Relaxed structures from a DFT study of W substituting for Ti at the coincidence interface of C54 TiSi2(001) with two sheets of graphene

They can include metastable forms and reference structures, such as a clean host or a free molecule. Learned potentials proposed many of the starting structures, and made any amorphous part.

A periodic cell (Si64Ti31W), relaxed in r2SCAN+rVV10:
96
Lattice="9.5415 0 0 4.7707 8.214 8.507 4.7707 -8.214 8.507" pbc="T T T"
Ti 7.163 0.003 0.005
Ti 5.971 -2.059 2.132
Si 3.584 -0.717 2.13
Si 8.354 -0.705 2.131
Si 1.199 0.722 2.13
Si 5.968 0.721 2.133
Ti 3.583 2.055 2.13
Ti 8.354 2.055 2.129
Ti 2.388 -4.103 4.253
Ti 7.165 -4.101 4.255
Si 4.775 -2.768 4.261
Si 9.544 -2.771 4.262
Si 2.39 -1.33 4.257
Si 7.158 -1.327 4.26
Ti 4.774 0.01 4.262
Ti 9.546 0.004 4.258
Si 2.387 1.338 4.256
Si 7.16 1.34 4.26
Si 4.779 2.78 4.258
Si 9.547 2.778 4.261
Ti 2.393 4.113 4.262
Ti 5.971 -6.156 6.378
Si 3.583 -4.823 6.382
Si 8.348 -4.821 6.382
Si 5.967 -3.38 6.384
Si 10.741 -3.379 6.383
Ti 3.581 -2.054 6.383
Ti 8.352 -2.048 6.385
Si 5.97 -0.719 6.386
Si 10.738 -0.717 6.384
Si 8.353 0.725 6.386
Si 13.117 0.723 6.387
Ti 5.966 2.057 6.389
Ti 10.741 2.053 6.388
Si 3.59 3.393 6.386
Si 8.356 3.39 6.384
Si 5.97 4.834 6.385
Si 10.738 4.836 6.386
Ti 8.357 6.159 6.384
Ti 7.163 -8.204 8.508
Si 4.777 -6.874 8.507
Si 9.55 -6.877 8.51
Si 7.158 -5.434 8.511
Si 11.931 -5.436 8.508
Ti 4.775 -4.094 8.511
Ti 9.545 -4.101 8.508
Si 7.162 -2.766 8.511
Si 11.93 -2.77 8.509
Si 4.774 -1.325 8.506
Si 9.546 -1.328 8.507
Ti 7.159 0.011 8.517
Ti 11.936 0.01 8.515
Si 4.787 1.305 8.516
Si 9.546 1.341 8.51
Si 7.162 2.777 8.511
Si 11.919 2.814 8.517
Ti 9.55 4.111 8.517
Ti 14.314 4.114 8.515
Si 7.162 5.445 8.507
Si 11.935 5.442 8.506
Si 4.778 6.888 8.51
Si 9.546 6.884 8.512
Si 5.97 -4.82 10.638
Si 10.739 -4.819 10.636
Si 8.354 -3.381 10.638
Si 13.125 -3.394 10.638
Ti 5.966 -2.044 10.639
Ti 10.742 -2.043 10.634
Si 8.355 -0.725 10.637
Si 13.126 -0.711 10.637
Si 5.979 0.722 10.646
Si 10.73 0.723 10.63
Ti 8.354 2.056 10.637
W 13.125 2.057 10.637
Si 5.979 3.396 10.63
Si 10.729 3.395 10.645
Si 8.354 4.842 10.638
Si 13.125 4.83 10.639
Ti 5.966 6.155 10.634
Ti 11.934 -4.094 12.765
Si 9.546 -2.767 12.762
Si 14.319 -2.77 12.765
Si 7.161 -1.328 12.768
Si 11.934 -1.325 12.769
Ti 9.55 0.011 12.76
Ti 14.314 0.011 12.762
Si 7.163 1.341 12.764
Si 11.921 1.305 12.758
Si 9.546 2.777 12.764
Si 14.33 2.813 12.76
Ti 8.356 -2.049 14.889
Si 10.739 -0.72 14.889
Si 15.513 -0.719 14.89
Si 8.355 0.726 14.891
Si 13.132 0.724 14.89
Ti 15.508 2.053 14.885

A periodic cell (C48Si42Ti20W), relaxed in r2SCAN+rVV10 with the first 33 atoms held:
111
Lattice="7.103 4.1253 0 -7.1453 4.1253 0 0.7723 -0.3913 22.6461" pbc="T T T"
C 6.3 3.184 16.144
C 0.373 1.12 16.191
C 2.747 1.121 16.25
C -0.817 1.809 16.179
C 1.558 1.809 16.234
C 3.932 1.809 16.219
C -0.826 3.184 16.191
C 1.55 3.184 16.238
C 3.924 3.184 16.204
C -2.015 3.872 16.206
C 0.36 3.873 16.208
C 2.735 3.872 16.236
C 5.109 3.873 16.162
C 7.485 3.872 16.178
C -2.023 5.246 16.186
C 0.351 5.247 16.192
C 5.1 5.247 16.18
C -0.837 5.934 16.155
C 1.536 5.935 16.239
C 3.912 5.934 16.238
C 1.527 7.309 16.238
C -3.199 3.184 16.254
C -4.39 3.873 16.267
C 2.726 5.246 16.253
Ti 2.7 6.632 19.547
Si 2.602 1.173 19.602
Ti 0.351 2.51 19.553
Ti 5.094 2.506 19.554
Si -1.908 3.836 19.601
Si 2.838 3.839 19.601
Si 7.571 3.85 19.591
Si 0.211 5.307 19.597
Si 4.976 5.291 19.595
Ti 0.771 0.832 1.186
Si -1.575 2.213 1.188
Si 3.177 2.215 1.181
Si -4.03 3.573 1.177
Si 0.719 3.577 1.186
Si 5.472 3.572 1.192
Ti -1.625 4.957 1.188
Ti 3.125 4.958 1.185
Si 0.779 6.344 1.187
Si -0.454 1.506 3.306
Ti -2.807 2.89 3.298
Ti 1.954 2.904 3.3
Si -5.145 4.28 3.299
Si -0.395 4.288 3.311
Si 4.351 4.294 3.302
Si -2.853 5.625 3.304
Si 1.894 5.623 3.303
Ti -0.448 7.014 3.318
Si 1.877 1.506 5.395
Ti -0.437 2.888 5.431
Ti 4.335 2.898 5.416
Si -2.715 4.286 5.413
Si 6.695 4.293 5.441
Si 4.271 5.62 5.444
Ti 1.92 7.019 5.431
Si 1.958 4.304 5.45
Si -0.456 5.613 5.468
Si 0.767 2.257 7.541
Si -3.913 2.359 7.54
Si 3.086 3.453 7.503
Si -6.311 3.706 7.515
W -3.991 4.975 7.503
Si -1.684 6.268 7.529
Si -1.623 3.497 7.588
Ti 5.476 4.917 7.617
Ti 0.766 4.987 7.671
Si 3.08 4.955 9.356
Si -0.297 6.937 9.385
Si 0.657 3.434 9.636
Ti 0.793 0.948 9.721
Ti -1.683 4.87 9.694
Si 3.204 2.109 9.794
Si -1.574 2.245 9.78
Si -4.1 3.824 9.809
Ti 5.026 3.946 10.729
C 6.297 4.505 12.739
C -2.031 6.565 12.708
C -0.838 7.252 12.733
C 0.387 1.071 12.837
C 3.92 3.131 12.828
C -0.83 4.501 12.787
C -2.026 5.182 12.764
C 5.1 5.197 12.829
C 0.355 6.564 12.848
C -2.01 2.449 12.916
C 0.369 2.442 12.899
C -0.824 3.13 12.875
C 3.914 4.507 12.897
C 0.358 5.194 12.852
C 2.737 2.439 12.959
C -3.195 3.132 13.026
C 1.552 3.13 12.97
C -5.579 4.505 12.969
C -3.202 4.504 12.959
C 1.542 4.507 12.969
C -4.394 5.195 13.009
C 2.723 5.197 13.015
C 1.528 7.251 12.994
C 2.718 6.567 13.065
Si 1.554 1.838 21.711
Si -0.859 3.171 21.71
Si 3.888 3.172 21.711
Ti -3.227 4.567 21.661
Ti 1.523 4.569 21.663
Ti 6.272 4.565 21.674
Si -0.842 5.963 21.711
Si 3.907 5.958 21.703
Si 1.489 7.3 21.703

A periodic cell (C48Si42Ti20W), relaxed in r2SCAN+rVV10 with the first 33 atoms held:
111
Lattice="7.103 4.1253 0 -7.1453 4.1253 0 0.7723 -0.3913 22.6461" pbc="T T T"
C 6.3 3.184 16.144
C 0.373 1.12 16.191
C 2.747 1.121 16.25
C -0.817 1.809 16.179
C 1.558 1.809 16.234
C 3.932 1.809 16.219
C -0.826 3.184 16.191
C 1.55 3.184 16.238
C 3.924 3.184 16.204
C -2.015 3.872 16.206
C 0.36 3.873 16.208
C 2.735 3.872 16.236
C 5.109 3.873 16.162
C 7.485 3.872 16.178
C -2.023 5.246 16.186
C 0.351 5.247 16.192
C 5.1 5.247 16.18
C -0.837 5.934 16.155
C 1.536 5.935 16.239
C 3.912 5.934 16.238
C 1.527 7.309 16.238
C -3.199 3.184 16.254
C -4.39 3.873 16.267
C 2.726 5.246 16.253
Ti 2.7 6.632 19.547
Si 2.602 1.173 19.602
Ti 0.351 2.51 19.553
Ti 5.094 2.506 19.554
Si -1.908 3.836 19.601
Si 2.838 3.839 19.601
Si 7.571 3.85 19.591
Si 0.211 5.307 19.597
Si 4.976 5.291 19.595
Ti 0.771 0.832 1.186
Si -1.572 2.212 1.184
Si 3.175 2.214 1.184
Si -4.029 3.573 1.183
Si 0.716 3.577 1.188
Si 5.473 3.571 1.19
Ti -1.625 4.955 1.182
Ti 3.124 4.958 1.194
Si 0.777 6.344 1.19
Si -0.452 1.505 3.304
Ti -2.799 2.886 3.296
Ti 1.948 2.902 3.298
Si -5.146 4.281 3.306
Si -0.402 4.294 3.312
Si 4.353 4.284 3.308
Si -2.854 5.613 3.296
Si 1.886 5.628 3.315
Ti -0.455 7.01 3.324
Si 1.906 1.507 5.391
Ti -0.435 2.88 5.43
Ti 4.328 2.891 5.41
Si -2.748 4.271 5.404
Si 6.722 4.283 5.448
Si 4.227 5.605 5.448
Si 1.964 4.31 5.45
Si -0.457 5.626 5.488
Ti 1.929 7.02 5.451
Si 3.099 3.452 7.506
Si -6.303 3.699 7.532
Ti -3.983 4.985 7.518
Si 0.77 2.253 7.552
Si -3.905 2.382 7.565
Si -1.611 3.526 7.577
W 5.471 4.942 7.561
Si -1.694 6.316 7.557
Ti 0.765 4.977 7.68
Si 3.126 4.951 9.352
Si -0.259 6.912 9.407
Si 0.644 3.432 9.65
Ti 0.817 0.932 9.721
Si 3.241 2.159 9.734
Ti -1.667 4.864 9.695
Si -1.539 2.197 9.755
Si -4.073 3.796 9.772
Ti 5.065 3.958 10.73
C -2.022 6.592 12.709
C -0.829 7.28 12.746
C 0.394 1.098 12.843
C 3.929 3.158 12.82
C -0.822 4.528 12.782
C 6.305 4.532 12.754
C -2.017 5.209 12.759
C 5.109 5.224 12.831
C -2.002 2.477 12.911
C 0.377 2.47 12.896
C 2.745 2.466 12.945
C -0.816 3.157 12.866
C -3.195 4.531 12.943
C 3.922 4.534 12.889
C 0.366 5.222 12.855
C 0.363 6.591 12.86
C -3.187 3.16 13.013
C 1.561 3.157 12.96
C -5.571 4.532 12.964
C 1.551 4.534 12.963
C -4.386 5.223 12.991
C 2.731 5.225 13.007
C 1.537 7.279 12.996
C 2.727 6.594 13.057
Si 1.553 1.839 21.711
Si -0.86 3.168 21.71
Si 3.887 3.172 21.712
Ti -3.227 4.565 21.664
Ti 1.521 4.569 21.665
Ti 6.272 4.564 21.671
Si -0.843 5.963 21.711
Si 3.908 5.957 21.705
Si 1.488 7.299 21.704

A periodic cell (C48Si42Ti20W), relaxed in r2SCAN+rVV10 with the first 33 atoms held:
111
Lattice="7.103 4.1253 0 -7.1453 4.1253 0 0.7723 -0.3913 22.6461" pbc="T T T"
C 6.3 3.184 16.144
C 0.373 1.12 16.191
C 2.747 1.121 16.25
C -0.817 1.809 16.179
C 1.558 1.809 16.234
C 3.932 1.809 16.219
C -0.826 3.184 16.191
C 1.55 3.184 16.238
C 3.924 3.184 16.204
C -2.015 3.872 16.206
C 0.36 3.873 16.208
C 2.735 3.872 16.236
C 5.109 3.873 16.162
C 7.485 3.872 16.178
C -2.023 5.246 16.186
C 0.351 5.247 16.192
C 5.1 5.247 16.18
C -0.837 5.934 16.155
C 1.536 5.935 16.239
C 3.912 5.934 16.238
C 1.527 7.309 16.238
C -3.199 3.184 16.254
C -4.39 3.873 16.267
C 2.726 5.246 16.253
Ti 2.7 6.632 19.547
Si 2.602 1.173 19.602
Ti 0.351 2.51 19.553
Ti 5.094 2.506 19.554
Si -1.908 3.836 19.601
Si 2.838 3.839 19.601
Si 7.571 3.85 19.591
Si 0.211 5.307 19.597
Si 4.976 5.291 19.595
Ti 0.775 0.83 1.178
Si -1.569 2.21 1.182
Si 3.18 2.212 1.182
Si -4.027 3.573 1.176
Si 0.721 3.576 1.183
Si 5.476 3.571 1.19
Ti -1.622 4.955 1.181
Ti 3.129 4.957 1.183
Si 0.781 6.342 1.183
Si -0.44 1.497 3.298
Ti -2.798 2.886 3.292
Ti 1.951 2.901 3.298
Si -5.148 4.282 3.296
Si -0.399 4.291 3.304
Si 4.351 4.286 3.305
Si -2.847 5.615 3.3
Si 1.898 5.623 3.302
Ti -0.445 7.012 3.317
Si 1.924 1.506 5.391
Ti -0.44 2.889 5.404
Ti 4.333 2.889 5.41
Si -2.742 4.273 5.407
Si 1.97 4.315 5.45
Si 6.681 4.286 5.439
Si 4.272 5.61 5.442
Ti 1.94 7.013 5.421
Si -0.453 5.611 5.473
Si 0.798 2.312 7.489
Si 3.085 3.436 7.509
Ti -3.992 4.966 7.51
Si -1.677 6.27 7.54
Si 0.773 7.754 7.481
Si -3.9 2.369 7.563
Si -1.628 3.497 7.583
Ti 5.491 4.919 7.621
Ti 0.766 4.978 7.671
Si 3.104 4.944 9.357
Si -0.282 6.89 9.423
W 0.776 0.929 9.492
Si 0.571 3.43 9.645
Si 3.154 2.131 9.735
Ti -1.744 4.862 9.721
Si -1.515 2.204 9.822
Si -4.172 3.803 9.776
Ti 5.031 3.945 10.74
C -2.055 6.568 12.703
C 3.896 3.133 12.817
C -0.855 4.503 12.816
C 6.274 4.508 12.83
C -2.049 5.184 12.758
C -0.861 7.258 12.765
C -0.848 3.134 12.938
C -3.228 4.506 12.95
C 3.888 4.509 12.88
C 0.333 5.197 12.874
C 5.078 5.201 12.863
C 0.33 6.568 12.876
C 0.358 1.073 12.96
C 0.343 2.445 12.991
C 2.712 2.441 12.955
C -2.033 2.453 12.957
C -3.219 3.136 13.032
C 1.528 3.132 12.994
C -5.604 4.508 13.041
C 1.517 4.51 12.968
C -4.419 5.198 13.021
C 2.698 5.201 12.991
C 1.504 7.256 13.025
C 2.694 6.57 13.059
Si 1.554 1.838 21.709
Si -0.859 3.167 21.708
Si 3.888 3.171 21.709
Ti -3.227 4.565 21.659
Ti 1.522 4.567 21.659
Ti 6.272 4.564 21.67
Si -0.844 5.962 21.709
Si 3.908 5.957 21.702
Si 1.491 7.298 21.701

A periodic cell (C48Si42Ti20W), relaxed in r2SCAN+rVV10 with the first 33 atoms held:
111
Lattice="7.103 4.1253 0 -7.1453 4.1253 0 0.7723 -0.3913 22.6461" pbc="T T T"
C 6.3 3.184 16.144
C 0.373 1.12 16.191
C 2.747 1.121 16.25
C -0.817 1.809 16.179
C 1.558 1.809 16.234
C 3.932 1.809 16.219
C -0.826 3.184 16.191
C 1.55 3.184 16.238
C 3.924 3.184 16.204
C -2.015 3.872 16.206
C 0.36 3.873 16.208
C 2.735 3.872 16.236
C 5.109 3.873 16.162
C 7.485 3.872 16.178
C -2.023 5.246 16.186
C 0.351 5.247 16.192
C 5.1 5.247 16.18
C -0.837 5.934 16.155
C 1.536 5.935 16.239
C 3.912 5.934 16.238
C 1.527 7.309 16.238
C -3.199 3.184 16.254
C -4.39 3.873 16.267
C 2.726 5.246 16.253
Ti 2.7 6.632 19.547
Si 2.602 1.173 19.602
Ti 0.351 2.51 19.553
Ti 5.094 2.506 19.554
Si -1.908 3.836 19.601
Si 2.838 3.839 19.601
Si 7.571 3.85 19.591
Si 0.211 5.307 19.597
Si 4.976 5.291 19.595
Ti 0.772 0.835 1.182
Si -1.571 2.214 1.188
Si 3.176 2.215 1.186
Si -4.03 3.575 1.181
Si 0.717 3.58 1.185
Si 5.475 3.573 1.194
Ti -1.624 4.957 1.191
Ti 3.126 4.96 1.193
Si 0.779 6.346 1.186
Si -0.447 1.502 3.308
Ti -2.803 2.889 3.295
Ti 1.945 2.904 3.298
Si -5.146 4.295 3.295
Si -0.402 4.286 3.315
Si 4.357 4.286 3.314
Si -2.854 5.628 3.311
Si 1.893 5.633 3.308
Ti -0.442 7.019 3.324
Si 1.915 1.52 5.396
Ti -0.433 2.897 5.438
Ti 4.326 2.897 5.442
Si -2.749 4.281 5.402
Si 2.015 4.313 5.447
Si 4.271 5.611 5.44
Ti 1.929 7.026 5.424
Si 6.689 4.286 5.452
Si -0.488 5.628 5.477
Si 0.765 2.228 7.545
Si -3.929 2.348 7.532
Si 3.068 3.443 7.542
Si -6.301 3.68 7.519
Ti -3.99 4.961 7.52
Si -1.633 3.501 7.592
W 0.762 4.936 7.606
Ti 5.476 4.915 7.62
Si -1.692 6.269 7.56
Si 3.064 5.018 9.38
Si -0.252 6.879 9.382
Si 0.596 3.449 9.628
Ti 0.774 0.931 9.723
Si 3.164 2.122 9.75
Si -4.152 3.725 9.748
Ti -1.731 4.866 9.717
Si -1.589 2.226 9.769
Ti 5.021 3.91 10.724
C 6.287 4.469 12.732
C -2.035 5.146 12.727
C -2.04 6.53 12.685
C -0.847 7.216 12.729
C 0.376 1.036 12.828
C 3.91 3.096 12.817
C -0.839 4.465 12.768
C 5.089 5.161 12.82
C -2.02 2.414 12.895
C 0.359 2.407 12.895
C 2.727 2.404 12.948
C -0.834 3.095 12.86
C -3.213 4.468 12.918
C 3.904 4.471 12.899
C 0.349 5.158 12.856
C 0.345 6.529 12.852
C -3.205 3.097 12.999
C 1.542 3.094 12.973
C -5.589 4.47 12.953
C 1.532 4.471 12.981
C -4.404 5.16 12.982
C 2.713 5.162 13.025
C 1.519 7.217 12.989
C 2.709 6.532 13.058
Si 1.554 1.841 21.71
Si -0.86 3.171 21.712
Si 3.888 3.174 21.712
Ti -3.227 4.568 21.664
Ti 1.522 4.571 21.663
Ti 6.274 4.566 21.675
Si -0.841 5.963 21.712
Si 3.909 5.96 21.705
Si 1.49 7.3 21.703

A periodic cell (C48Si42Ti20W), relaxed in r2SCAN+rVV10 with the first 33 atoms held:
111
Lattice="7.103 4.1253 0 -7.1453 4.1253 0 0.7723 -0.3913 22.6461" pbc="T T T"
C 6.3 3.184 16.144
C 0.373 1.12 16.191
C 2.747 1.121 16.25
C -0.817 1.809 16.179
C 1.558 1.809 16.234
C 3.932 1.809 16.219
C -0.826 3.184 16.191
C 1.55 3.184 16.238
C 3.924 3.184 16.204
C -2.015 3.872 16.206
C 0.36 3.873 16.208
C 2.735 3.872 16.236
C 5.109 3.873 16.162
C 7.485 3.872 16.178
C -2.023 5.246 16.186
C 0.351 5.247 16.192
C 5.1 5.247 16.18
C -0.837 5.934 16.155
C 1.536 5.935 16.239
C 3.912 5.934 16.238
C 1.527 7.309 16.238
C -3.199 3.184 16.254
C -4.39 3.873 16.267
C 2.726 5.246 16.253
Ti 2.7 6.632 19.547
Si 2.602 1.173 19.602
Ti 0.351 2.51 19.553
Ti 5.094 2.506 19.554
Si -1.908 3.836 19.601
Si 2.838 3.839 19.601
Si 7.571 3.85 19.591
Si 0.211 5.307 19.597
Si 4.976 5.291 19.595
Ti 0.771 0.829 1.181
Si -1.574 2.209 1.184
Si 3.176 2.209 1.181
Si -4.031 3.572 1.179
Si 0.718 3.574 1.183
Si 5.472 3.571 1.19
Ti -1.625 4.954 1.183
Ti 3.124 4.955 1.185
Si 0.779 6.34 1.185
Si -0.449 1.495 3.302
Ti -2.804 2.884 3.297
Ti 1.947 2.896 3.296
Si -5.149 4.282 3.3
Si -0.407 4.285 3.307
Si 4.347 4.286 3.306
Si -2.85 5.616 3.3
Si 1.897 5.622 3.308
Ti -0.449 7.009 3.317
Si 1.909 1.506 5.4
Ti -0.429 2.88 5.414
Ti 4.328 2.889 5.413
Si -2.76 4.274 5.406
Si 1.969 4.299 5.447
Si 6.693 4.286 5.443
Si 4.263 5.605 5.448
Ti 1.923 7.016 5.429
Si -0.441 5.611 5.462
Si -1.658 3.438 7.531
Si 3.086 3.421 7.522
Si -6.329 3.688 7.528
Ti -3.992 4.967 7.52
Si -1.645 6.32 7.515
Si 0.774 2.25 7.551
Si -3.928 2.36 7.555
Ti 5.478 4.907 7.612
Ti 0.762 4.968 7.658
Si 3.068 4.955 9.364
W -1.644 4.854 9.504
Si -0.253 6.92 9.453
Ti 0.86 0.938 9.737
Si 0.614 3.466 9.674
Si 3.279 2.109 9.764
Si -1.507 2.247 9.758
Si -4.028 3.781 9.786
Ti 5.012 3.95 10.725
C 0.317 1.107 12.835
C 5.048 2.473 12.797
C 3.853 3.164 12.849
C 6.238 3.16 12.777
C 6.227 4.541 12.754
C 5.032 5.233 12.832
C 1.498 0.415 12.944
C -2.078 2.485 12.93
C 0.301 2.477 12.928
C -0.892 3.165 12.935
C -0.899 4.537 12.903
C 3.845 4.544 12.875
C -2.091 5.22 12.884
C 0.289 5.228 12.928
C 0.285 6.598 12.887
C 2.682 1.105 13.012
C 2.669 2.474 12.973
C -3.265 3.167 13.024
C 1.484 3.164 12.987
C -3.272 4.54 13.009
C 1.475 4.541 12.99
C 2.654 5.233 12.99
C 2.649 6.602 13.036
C 1.461 7.287 12.979
Si 1.553 1.837 21.71
Si -0.861 3.166 21.709
Si 3.886 3.168 21.71
Ti -3.228 4.564 21.66
Ti 1.521 4.566 21.661
Ti 6.271 4.563 21.671
Si -0.844 5.961 21.71
Si 3.907 5.956 21.703
Si 1.489 7.297 21.702

A periodic cell (C48Si42Ti20W), relaxed in r2SCAN+rVV10 with the first 33 atoms held:
111
Lattice="7.103 4.1253 0 -7.1453 4.1253 0 0.7723 -0.3913 22.6461" pbc="T T T"
C 6.3 3.184 16.144
C 0.373 1.12 16.191
C 2.747 1.121 16.25
C -0.817 1.809 16.179
C 1.558 1.809 16.234
C 3.932 1.809 16.219
C -0.826 3.184 16.191
C 1.55 3.184 16.238
C 3.924 3.184 16.204
C -2.015 3.872 16.206
C 0.36 3.873 16.208
C 2.735 3.872 16.236
C 5.109 3.873 16.162
C 7.485 3.872 16.178
C -2.023 5.246 16.186
C 0.351 5.247 16.192
C 5.1 5.247 16.18
C -0.837 5.934 16.155
C 1.536 5.935 16.239
C 3.912 5.934 16.238
C 1.527 7.309 16.238
C -3.199 3.184 16.254
C -4.39 3.873 16.267
C 2.726 5.246 16.253
Ti 2.7 6.632 19.547
Si 2.602 1.173 19.602
Ti 0.351 2.51 19.553
Ti 5.094 2.506 19.554
Si -1.908 3.836 19.601
Si 2.838 3.839 19.601
Si 7.571 3.85 19.591
Si 0.211 5.307 19.597
Si 4.976 5.291 19.595
Ti 0.777 0.842 1.157
Si -1.567 2.217 1.161
Si 3.177 2.219 1.164
Si -4.022 3.584 1.153
Si 0.725 3.588 1.168
Si 5.483 3.581 1.168
Ti -1.618 4.963 1.163
Ti 3.132 4.965 1.162
Si 0.786 6.35 1.165
Si -0.442 1.513 3.274
Ti -2.795 2.905 3.257
Ti 1.954 2.912 3.276
Si -5.147 4.296 3.257
Si -0.396 4.302 3.289
Si 4.359 4.29 3.268
Si -2.84 5.638 3.277
Si 1.909 5.627 3.275
Ti -0.44 7.021 3.289
Si 1.942 1.504 5.367
Ti -0.411 2.902 5.394
Ti 4.34 2.9 5.392
Si -2.737 4.296 5.374
Si 1.999 4.319 5.439
Si 6.731 4.292 5.388
Si -0.457 5.632 5.45
Si 4.252 5.617 5.36
Ti 1.933 7.035 5.357
Si -3.908 2.381 7.429
Si 0.839 2.249 7.495
Ti -3.963 4.981 7.494
Ti 5.473 4.968 7.495
Si 0.803 7.758 7.485
Si -1.613 3.524 7.554
Si 3.189 3.479 7.606
Si -1.643 6.386 7.601
Ti 0.784 4.978 7.651
Si 2.861 5.166 9.362
Si 0.063 6.709 9.542
Ti 0.787 0.865 9.639
Si 0.568 3.364 9.597
Si -4.066 3.688 9.716
W 4.959 3.788 9.701
Ti -1.66 4.844 9.664
Si -1.625 2.159 9.759
Si 3.149 2.015 9.86
C -0.919 4.439 12.9
C 0.269 5.129 12.914
C 0.288 1.002 12.997
C -2.095 2.376 13.035
C 0.28 2.377 12.975
C -0.911 3.063 12.959
C 1.467 3.065 13.004
C -5.666 4.438 13.031
C -3.294 4.438 13.048
C 1.458 4.439 12.974
C 6.205 4.438 13.034
C -2.11 5.128 12.97
C -2.116 6.503 13.03
C 0.26 6.502 12.972
C -0.93 7.189 13.015
C 1.444 7.188 13.024
C 2.654 2.377 13.072
C -3.284 3.064 13.059
C 3.84 3.065 13.088
C 3.831 4.439 13.095
C -4.482 5.127 13.074
C 2.642 5.127 13.051
C 5.017 5.127 13.074
C 2.633 6.501 13.055
Ti -3.223 4.574 21.648
Si 1.552 1.845 21.697
Si -0.853 3.177 21.698
Si 3.896 3.178 21.699
Ti 1.525 4.576 21.651
Ti 6.276 4.571 21.657
Si -0.842 5.969 21.699
Si 3.907 5.966 21.69
Si 1.494 7.304 21.691

A slab (C48Si42Ti20W), relaxed in r2SCAN+rVV10 with the first 33 atoms held:
111
Lattice="7.103 4.1253 0 -7.1453 4.1253 0 0 0 32.85" pbc="T T F"
C 0.373 1.12 9.804
C -0.817 1.809 9.791
C 1.558 1.809 9.846
C -0.826 3.184 9.804
C 1.55 3.184 9.85
C 3.924 3.184 9.816
C -2.015 3.872 9.819
C 0.36 3.873 9.82
C 2.735 3.872 9.849
C 5.109 3.873 9.774
C -2.023 5.246 9.799
C 0.351 5.247 9.805
C 5.1 5.247 9.793
C -3.213 5.934 9.832
C -0.837 5.934 9.768
C -0.845 7.309 9.757
C 0.34 7.997 9.791
C -3.199 3.184 9.867
C -4.39 3.873 9.879
C -4.398 5.246 9.863
C 2.726 5.246 9.866
C 1.536 5.935 9.852
C 3.912 5.934 9.851
C 1.527 7.309 9.851
Ti 0.351 2.51 13.166
Si -1.908 3.836 13.214
Si 2.838 3.839 13.213
Si -4.543 5.298 13.215
Si 0.211 5.307 13.21
Si 4.976 5.291 13.208
Ti -2.051 6.631 13.166
Ti 2.7 6.632 13.16
Si 0.426 7.975 13.204
C 0.289 1.181 6.486
C -2.094 2.555 6.492
C 0.281 2.555 6.49
C 2.656 2.555 6.503
C -3.283 3.244 6.506
C -0.909 3.244 6.486
C 1.466 3.244 6.5
C 3.841 3.244 6.492
C -5.667 4.618 6.499
C -3.292 4.618 6.503
C -0.917 4.618 6.482
C 1.458 4.618 6.498
C 3.832 4.618 6.495
C 6.207 4.618 6.474
C -4.481 5.306 6.506
C -2.107 5.306 6.486
C 0.268 5.306 6.484
C 2.643 5.306 6.505
C 5.018 5.306 6.485
C -2.115 6.681 6.478
C 0.26 6.681 6.481
C 2.634 6.681 6.509
C -0.93 7.369 6.471
C 1.445 7.369 6.498
Si 1.556 1.845 15.323
Si -0.858 3.175 15.323
Si 3.891 3.175 15.323
Ti -3.224 4.572 15.272
Ti 1.525 4.573 15.28
Ti 6.274 4.57 15.287
Si -0.841 5.967 15.324
Si 3.909 5.966 15.314
Si 1.491 7.302 15.315
Si -0.802 1.828 17.446
Si -3.256 3.187 17.433
Ti -5.601 4.574 17.442
Ti -0.851 4.571 17.448
Ti 3.899 4.572 17.438
Si -3.198 5.955 17.444
Si 1.554 5.96 17.45
Si 1.493 3.191 17.453
Si -0.896 7.311 17.452
Si -4.374 3.898 19.547
Si 0.324 1.125 19.564
Ti -2.032 2.515 19.555
Ti 2.728 2.516 19.57
Si 0.378 3.91 19.584
Si 5.123 3.903 19.555
Si -2.08 5.243 19.568
Si 2.673 5.227 19.561
Ti 0.325 6.628 19.579
Ti 0.343 2.508 21.699
Si -6.769 3.91 21.684
Si -1.941 3.92 21.689
Si 2.767 3.913 21.738
Si -4.478 5.226 21.668
Si 0.293 5.234 21.747
Si 5.035 5.23 21.666
Ti -2.035 6.634 21.689
Ti 2.686 6.637 21.661
Si -3.135 1.975 23.719
Si 1.608 1.867 23.792
Si -5.566 3.244 23.772
W -3.228 4.575 23.794
Ti 6.245 4.588 23.828
Si -0.856 3.129 23.864
Si 3.956 3.072 23.91
Ti 1.545 4.578 23.934
Si -0.907 5.991 23.923
Si 3.686 4.772 25.642
Si 0.847 6.309 25.819
Si 1.332 2.973 25.903
Ti -0.896 4.439 25.947
Ti -5.612 4.605 25.919
Si -3.321 3.28 26.066
Si -0.833 1.777 26.154
Ti 5.741 3.353 26.217
Si -3.243 5.661 26.23
